First-principles data

| compound | case | theory | remark | result |
|---|---|---|---|---|
| clean (-111) surface of monoclinic ZrO2 | ordered monolayer of the alcohol C8H18O (R-OH → RO* + H*, R = octyl, H* on a surface anion), 2.25 molecules per nm², 1 per cell | BEEF-vdW on rev-vdW-DF2 geometries | this kind of calculation missed its lab check; such changes were mostly too negative | Φ_coated − Φ_uncoated (step in E_vac at zero band bending) -0.97 eV |
| clean AlN(10-10) surface | ordered monolayer of the carboxylic acid C12H22O2 (R-COOH → RCOO* + H*, R = undec-10-enyl, H* on a surface anion), 4.32 molecules per nm², 2 per cell | BEEF-vdW on rev-vdW-DF2 geometries | this kind of calculation missed its lab check; such changes were mostly too negative | Φ_coated − Φ_uncoated (step in E_vac at zero band bending) -0.59 eV |
| rutile SnO2, clean (110) surface | ordered monolayer of the alcohol C4H10O (R-OH → RO* + H*, R = butyl, H* on a surface anion), 3.11 molecules per nm², 2 per cell | rev-vdW-DF2 | this kind of calculation missed its lab check; sensitive to the slab's thickness; such changes were mostly too negative | Φ_coated − Φ_uncoated (step in E_vac at zero band bending) -1.27 eV |
| adsorbate-free Rh(111) surface | ordered monolayer of the alcohol C4H10O (R-OH → RO* + ½ H2, R = butyl), 4.6 molecules per nm², 2 per cell | BEEF-vdW on rev-vdW-DF2 geometries | this kind of calculation missed its lab check; such changes were mostly too negative | work function shift ΔΦ on coating -1.64 eV |